Calculated properties

crystal & symmetry & functional & static dielectric constant ε0 \\
\hline
ZrBr4 & P2/c & r2SCAN+rVV10 & 6.5 \\